{"formula": "slab model of the monoclinic ZrO2 (011) surface (P21/c, free-standing, 8 cation layers)", "case": "1 HCl(ads) per side per cell, cell area 38 Å²", "xc": "r2SCAN on r2SCAN+rVV10 geometries", "remark": "not checked against measurements; sensitive to the arrangement of H", "abs. face-to-face vacuum-level offset [eV]": 0.00}